Computed values

NaCuIrBr6 (P-31c) was studied in r2SCAN+rVV10, where its total magnetic moment per atom equals 0.11 μB per atom.
orthorhombic Mn2Co2GaGe (Pmc21) was studied in r2SCAN, where its total magnetic moment per atom equals 1.49 μB per atom.
Mn3RhPt4 (Cmmm) was studied in r2SCAN, where its total magnetic moment per atom equals 0.56 μB per atom.
Within r2SCAN, monoclinic NaRhF5 (C2/c) is found to have a total magnetic moment per atom of 0.00 μB per atom.
monoclinic C14H14MnN10 (P21/c) was studied in r2SCAN+rVV10, where its total magnetic moment per atom equals 0.00 μB per atom.
Within r2SCAN+rVV10, orthorhombic SrCuCrTe3 (Cmcm) is found to have a total magnetic moment per atom of 0.51 μB per atom.
Y3Co2Pt (P4/mmm) was studied in r2SCAN, where its total magnetic moment per atom equals 0.19 μB per atom.
KNaCuBr4 (P21/m) was studied in r2SCAN+U+rVV10, where its total magnetic moment per atom equals 0.00 μB per atom.
Within r2SCAN, MgCo6Zn6 (Immm) is found to have a total magnetic moment per atom of 0.68 μB per atom.
Within r2SCAN+U+rVV10, triclinic CsRbFeCl4 (P-1) is found to have a total magnetic moment per atom of 0.00 μB per atom.
Within r2SCAN+U, tetragonal Sr2MnO4 (I4/mmm) is found to have a total magnetic moment per atom of 0.00 μB per atom.
RbAgBiBr6 (C2) was studied in r2SCAN+rVV10, where its total magnetic moment per atom equals 0.00 μB per atom.
monoclinic RbCaCrO4 (P21/m) was studied in r2SCAN+U, where its total magnetic moment per atom equals 0.14 μB per atom.
orthorhombic Tl2VBrCl5 (Imm2) was studied in r2SCAN+U+rVV10, where its total magnetic moment per atom equals 0.00 μB per atom.
Within r2SCAN+rVV10, monoclinic NbVS5 (P21/m) is found to have a total magnetic moment per atom of 0.22 μB per atom.
orthorhombic Ti3Sb (Cmcm) was studied in r2SCAN, where its total magnetic moment per atom equals 0.00 μB per atom.
Within r2SCAN, rhombohedral MnAgAu4Al2 (R-3m) is found to have a total magnetic moment per atom of 0.00 μB per atom.
Within r2SCAN, cubic ScZrFeIr (F-43m) is found to have a total magnetic moment per atom of 0.00 μB per atom.
Within r2SCAN, La21Mn8C12Sb7 (Fm-3m) is found to have a total magnetic moment per atom of 0.00 μB per atom.
monoclinic Li3Mn3CrO8 (C2/m) was studied in r2SCAN+U, where its total magnetic moment per atom equals 0.00 μB per atom.
Within r2SCAN+rVV10, orthorhombic CsNiPuS3 (Cmcm) is found to have a total magnetic moment per atom of 0.50 μB per atom.
Within r2SCAN, Ti6GaSb (Pm-3) is found to have a total magnetic moment per atom of 0.00 μB per atom.
Within r2SCAN, CePt2GeSi (P4/nmm) is found to have a total magnetic moment per atom of 0.00 μB per atom.
tetragonal YbMnIrGe2 (I-4m2) was studied in r2SCAN, where its total magnetic moment per atom equals 0.03 μB per atom.
Within r2SCAN, K3LuIr2O9 (P63/mmc) is found to have a total magnetic moment per atom of 0.00 μB per atom.
Within r2SCAN, TaCoNi4 (P6/mmm) is found to have a total magnetic moment per atom of 0.20 μB per atom.
Y4Al (I4/m) was studied in r2SCAN, where its total magnetic moment per atom equals 0.00 μB per atom.
monoclinic Mn5Pd6Sb (P2/m) was studied in r2SCAN, where its total magnetic moment per atom equals 0.00 μB per atom.
Within r2SCAN, Ta6MnRu5 (Immm) is found to have a total magnetic moment per atom of 0.00 μB per atom.
beta-manganese pyrovanadate was studied in r2SCAN+U, where its total magnetic moment per atom equals 0.91 μB per atom.
monoclinic Mg5FeCl12 (C2/m) was studied in r2SCAN+U+rVV10, where its total magnetic moment per atom equals 0.22 μB per atom.
Within r2SCAN, tetragonal Zr3Pd2Zn (P4mm) is found to have a total magnetic moment per atom of 0.10 μB per atom.